Relaxed structures from a DFT study of C on Se's site in free-standing monolayer 2H-WSe2

They can include metastable forms and reference structures, such as a clean host or a free molecule. Learned potentials proposed many of the starting structures, and made any amorphous part.

A slab (CSe71W36, charge +1, net moment 1 μB), relaxed in HSE06:
108
Lattice="19.7233 0 0 -9.8616 17.0809 0 0 0 19" pbc="T T F"
Se 0.002 1.899 7.718
Se 3.323 1.886 7.877
Se 6.588 1.897 7.934
Se 9.863 1.9 7.947
Se 13.133 1.895 7.932
Se 16.398 1.89 7.871
Se 4.939 4.75 7.929
Se -1.651 4.772 7.88
Se 1.65 4.78 7.878
Se 14.788 4.75 7.931
Se -3.295 7.603 7.935
Se 0.001 7.621 7.914
Se 3.294 7.603 7.935
Se -4.931 10.439 7.949
Se -1.645 10.443 7.943
Se 1.643 10.446 7.942
Se 4.934 10.439 7.948
Se -6.567 13.272 7.935
Se -3.284 13.281 7.943
Se 0.001 13.286 7.943
Se 3.281 13.277 7.94
Se 6.565 13.273 7.932
Se 9.864 13.278 7.932
Se -8.199 16.111 7.879
Se -4.905 16.118 7.914
Se -1.636 16.127 7.941
Se 1.634 16.129 7.94
Se 4.909 16.119 7.914
Se 8.193 16.103 7.871
Se 8.222 4.745 7.951
Se 11.501 4.748 7.95
Se 6.576 7.594 7.951
Se 9.864 7.593 7.957
Se 13.147 7.592 7.952
Se 8.219 10.433 7.95
Se 11.505 10.436 7.952
W -0.01 0.04 9.481
W 16.437 0 9.545
W -1.616 2.817 9.482
W 1.616 2.829 9.485
W 9.86 0.002 9.608
W 4.92 2.84 9.575
W 8.217 2.843 9.609
W 11.509 2.847 9.609
W 14.8 2.837 9.573
W -3.269 5.69 9.577
W -0.001 5.705 9.552
W 3.275 5.687 9.576
W 6.572 5.691 9.607
W 9.86 5.695 9.618
W 13.152 5.688 9.607
W -4.93 8.541 9.611
W -1.643 8.536 9.596
W 1.644 8.542 9.595
W 4.927 8.542 9.61
W 8.218 8.538 9.618
W 11.508 8.542 9.618
W -6.574 11.388 9.611
W -3.286 11.388 9.609
W -0.002 11.39 9.607
W 3.288 11.385 9.608
W 6.577 11.39 9.609
W 9.859 11.392 9.608
W -4.933 14.236 9.596
W -1.642 14.231 9.607
W 1.645 14.234 9.606
W 4.927 14.234 9.593
W 8.213 14.246 9.574
W -8.211 14.251 9.577
W -6.567 17.075 9.551
W -3.285 17.079 9.595
W 3.285 17.076 9.593
C 0.011 1.906 10.283
Se 3.224 1.89 11.2
Se 16.498 1.891 11.199
Se -1.603 4.682 11.197
Se 1.605 4.692 11.2
Se 4.909 4.732 11.248
Se 14.818 4.73 11.246
Se 0.002 7.576 11.248
Se 9.862 13.315 11.246
Se -4.944 16.142 11.246
Se 4.951 16.143 11.24
Se -8.252 16.198 11.197
Se 8.245 16.19 11.199
Se 6.553 1.896 11.257
Se 9.864 1.898 11.273
Se 13.169 1.893 11.256
Se 8.212 4.74 11.274
Se 11.511 4.742 11.275
Se -3.277 7.574 11.259
Se 3.276 7.573 11.257
Se 6.567 7.588 11.274
Se 9.864 7.593 11.282
Se 13.156 7.584 11.275
Se -4.928 10.44 11.275
Se -1.642 10.43 11.267
Se 1.641 10.434 11.267
Se 4.932 10.44 11.273
Se 8.219 10.444 11.275
Se 11.503 10.447 11.276
Se -6.583 13.303 11.259
Se -3.294 13.29 11.267
Se 0.002 13.287 11.271
Se 3.292 13.288 11.266
Se 6.58 13.305 11.256
Se -1.648 16.132 11.267
Se 1.648 16.134 11.266
